WCrB2 (I41md, #109), (110) surface plane, thickness t = 6.4 Å
functional: r²SCAN
specific surface energy: 2.76 J/m2

InGa5AlAs7 (R3m), neutral Ga vacancy (site 2 of 5), 42-atom cell
functional: GAM
remark: doubtful: the moment doesn't fit the electron count, so bands are partly filled on this k-mesh
net spin magnetic moment per cell: 1.433 μ_B
largest on-site spin moment: 0.156 μ_B

Rh2CuAl8 (C2/m, #12)
functional: AM05
formation energy: -0.43 eV atom⁻¹

V3Ga2C (P4132, #213), indium atom occupying a gallium lattice site, 1 in every 8 substituted
functional: HSE
remark: doubtful: it includes the strain energy of another functional's geometry
substitutional energy: 1.53 eV

rubidium calcium chloride (P4/mbm, #127), (100) surface plane, thickness t = 7.4 Å
functional: HSE
ionization potential (IP): 7.87 eV

O1-NiO2 (P-3m1)
functional: r2SCAN+D3(BJ)
lattice parameter a: 2.780 Å
lattice parameter c: 4.351 Å

LaCoIr (Imma, #74), platinum atom occupying a cobalt lattice site, x_Pt = 8.33%
functional: HSE
density of electronic states g(E) within roughly 0.4 eV on either side of the Fermi level: 0.535 states/eV per atom

Nb3Mo13 (Pm-3m), neutral Mo vacancy (site 4 of 4), 32-atom cell
functional: GGA-PBEsol
remark: doubtful
density of electronic states g(E) within roughly 0.4 eV on either side of the Fermi level: 0.630 states/eV per atom

YAgSn (P63mc, #186), (10-10) surface plane, thickness t = 4.0 Å
functional: HSE
remark: doubtful: it includes the strain energy of another functional's geometry
specific surface energy: 1.17 J/m2

Mg4Au2Zn (R-3m), In substituting for Zn, 1 in 7
functional: LDA
remark: doubtful: it includes the strain energy of another functional's geometry
substitutional energy: 0.09 eV

IrB (Pnma), (001) surface, 8.1 Å film
functional: r²SCAN
density of electronic states g(E) within roughly 0.2 eV on either side of the Fermi level: 0.324 states/eV per atom

Ga2NP (Cm, #8), (010) surface plane, thickness t = 5.3 Å
functional: HSE
specific surface energy: 0.79 J/m2

Ta5Nb3C8 (R-3m), O substituting for C (site 1 of 4), 12.5% O
functional: GGA-PBEsol
density of electronic states g(E) within roughly 0.4 eV on either side of the Fermi level: 0.354 states/eV per atom

Ti4TaNb3Ru8 (R-3m, #166)
functional: GGA-PBEsol
density of electronic states g(E) within roughly 0.4 eV on either side of the Fermi level: 1.122 states/eV per atom
Hill shear modulus: 72.11 GPa
isotropic Young's modulus in the Voigt–Reuss–Hill (VRH) scheme: 197.1 GPa
elastic tensor component C11: 353.0 GPa
elastic tensor component C12: 199.5 GPa
elastic tensor component C13: 188.3 GPa

Ba3SeTe2 (P-3m1, #164)
functional: HSE
hole conductivity effective mass (directional harmonic mean): 0.453 mₑ

Fr2MoCl6 (Fm-3m, #225), neutral chlorine-site vacancy, periodic cell with 36 atoms
functional: HSE12
net spin magnetic moment per cell: 9 μ_B
largest on-site spin moment: 2.149 μ_B

CsTaSBr4 (C2), (100) surface, 5.6 Å film
functional: HSE
computed smallest direct gap: 3.291 eV

Sc3ZnAl3Ge2 (P31m, #157), silicon atom occupying a germanium lattice site, 1 in every 6 substituted
functional: PET-OMat-S (machine-learned potential)
substitutional energy: 0.05 eV

CaHfIrGa (F-43m)
functional: PET-OMat-S+D3(BJ) (machine-learned potential)
volume per atom: 17.4 Å^3/atom

LiLuSTe (P3m1, #156), (11-20) surface plane, thickness t = 8.2 Å
functional: LDA
remark: doubtful: it includes the strain energy of another functional's geometry
specific surface energy: 0.65 J/m2

Ba3SrMg2S4Br4 (Amm2)
functional: HSE
formation energy: -2.12 eV atom⁻¹

Pd2In (Pnma, #62)
functional: HSE
density of electronic states g(E) within roughly 0.4 eV on either side of the Fermi level: 0.331 states/eV per atom

FrAgS (Cmcm, #63)
functional: GGA-PBEsol
volume per atom: 34.1 Å^3/atom

CaCuP2 (Cmcm, #63)
functional: GGA-PBEsol
computed band gap: 0.00 eV